Computed values

| compound | space group | case | theory | remark | result |
|---|---|---|---|---|---|
| TiN(111), with a full layer of NH in the places of the next N | - | reaction N-TiF3* + NH3 → N-TiF2(NH2)* + HF (co-reactant's ligand exchange; following N-H* + TiF4 → N-TiF3* + HF; the grafted Ti is bonded to one N of the surface), 0.93 nm² cell | RPBE//r²SCAN+rVV10 | r2SCAN+rVV10 missed its lab check on barriers | energy barrier measured from the adsorbed state 1.10 eV; E_TS relative to separated reactants 1.22 eV; reverse barrier from the adsorbed products 0.21 eV; energetic span of the reaction path, desorption included (largest rise from any state to a later one) 1.39 eV |
| CO on the Co(0001) surface covered by one monolayer of H occupying fcc threefold hollows | - | molecular adsorbate, areal density 1.19 nm⁻² | r²SCAN+rVV10 | not checked against measurements | adsorbate binding energy E_b (more negative = stronger binding) -0.64 eV |
| a-InGaZnO (In:Ga:Zn = 1:4:1) | - | In atom (with a share of the trapped electrons; neighbours O at 2.25, 2.30, 2.31, 2.40 and 2.64 Å; nearest metal Zn at 3.27 Å; 2.5 Å from the defect) at an O vacancy holding one H (charge -1; as H on metal; the missing O was bonded to 1 In, 1 Ga and 1 Zn; nearest metals Zn at 2.2 Å, Ga at 2.2 Å, In at 2.5 Å, Ga at 2.8 Å and Zn at 3.1 Å) | LAK on r²SCAN geometries | such values missed their lab check, which had only other elements; a learned potential made the glass; it may ionize in a larger cell; metals trap two of the electrons, and in HSE06 such forms are almost never as stable as charge +1 | ¹¹⁵In quadrupolar coupling constant C_Q 166 MHz; EFG asymmetry parameter η 0.40 |
| second intermediate in the aqueous cleavage of the Ta-O bond of TaO(OH)2-OTaO(OH)2 (a cluster model of Ta2O5) by HO2⁻ (keeping its O-O bond) | - | 3 further explicit waters, etchant at 1 mol/L, a path on which the metal first binds the new group; at this point: with the bond whole and a new group other than water on the metal | ωB97M-V/SMD//B3LYP-D4 | - | Ta-O WBO (bond to leaving group) 0.69 |
| Ru(acac)2(CO)2* → Ru(acac)2(CO)* + CO* step on ruthenium (0001) bearing 15.7 adsorbed Zn atoms per nm² | - | 1.59 nm² cell, acac: acetylacetonate | harmonic transition-state theory on rev-vdW-DF2 | this method missed its lab check on clean surfaces' barriers; may be too fast, as any rise to the separated fragments isn't counted | log10 of the forward rate constant in s⁻¹ at 200 °C -5.8; log10 of the forward rate constant in s⁻¹ at 300 °C -2.6; log10 of the forward rate constant in s⁻¹ at 400 °C -0.4; log10 of the probability of reaction per surface impingement from the gas at 300 °C -17.2 |
| Li-Ti codoped zincblende GaN with 12.5% and 25% of the cations replaced, respectively | - | no applied stress, one SQS realization with cell contents Ga30Ti12Li6N48 | r²SCAN+rVV10 | - | effective CN of N 3.8; average bond distance of N to its bonded neighbors 1.947 Å |
| vanadium disilicide | #180 | sulfur trapped by the vanadium vacancy | r2SCAN meta-GGA | not checked against measurements | log10 of the vacancy-to-host-atom ratio at which half of the sulfur is trapped at 100 °C -49.6; log10 of the vacancy-to-host-atom ratio at which half of the sulfur is trapped at 400 °C -28.1; log10 of the vacancy-to-host-atom ratio at which half of the sulfur is trapped at 800 °C -18.1 |
| Ir(111)/wz-Al0.86Sc0.14N(0001)/Ir(111) heterostructure under short-circuit conditions | - | t_FE = 8 cation layers, ordered alloy (minority-cation zigzag chains), Ir (fcc) strained to the FE, abrupt interfaces, single domain | RPBE on r²SCAN+rVV10 geometries | not checked against measurements | electric field in the film perpendicular to the interfaces (positive in the polarisation direction) 1.7 MV/cm |